wurtzite GaN containing 16.7 at.% neodymium relative to total cations, 0 GPa, one Ga40Nd8N48 quasirandom supercell, spatially uniform +P to −P switching through P6_3/mmc by r²SCAN+rVV10 (remark: this method missed its lab check; real films switch at far lower fields) -> intrinsic E_c from the steepest slope of the path (forward) 32.1 MV/cm, intrinsic coercive field from max. dE/dP along the path, backward switching 31.7 MV/cm
gas-phase dissociative ionization e⁻ + MoCl2(PMe3)2 → MoCl2(PMe3) + PMe3⁺ + 2 e⁻ by r²SCAN-D4//ωB97X-D3(BJ) (remark: not checked against measurements; a ground state's spin is unsure) -> thermodynamic threshold (T = 0 K) 8.98 eV
β-silicon nitride, B_Si-O_N associate, charge -1, spin 1/2, on the N site with 3 Si at a mean 1.74 Å, about C1 symmetry, nucleus: Si with 4 N at 1.71 to 1.80 Å and 1 B at 2.27 Å, 2.27 Å from the atom with the most spin by HSE06 (remark: this charge is never the stable one; the isotropic part lacks core polarization) -> ²⁹Si isotropic hyperfine coupling constant -0.39 MHz, ²⁹Si dipolar hyperfine coupling T (A∥ = a_iso + 2T) -11.8 MHz
Hf0.5Zr0.5O2, tetragonal, S.G. P42/nmc, cation sites 12.5% Al and 12.5% Ta, relaxed lattice parameters and positions (zero stress), one Hf12Zr12Al4Ta4O64 SQS, no configurational averaging by r²SCAN+rVV10 (remark: the tetragonal cell is distorted, and is tetragonal only on average) -> mean Born effective charge on Al atoms 3.30 e, mean Born effective charge on Hf atoms 5.13 e, mean Born effective charge on Zr atoms 5.27 e, mean Born effective charge on Ta atoms 6.14 e, mean Born effective charge on O atoms -2.54 e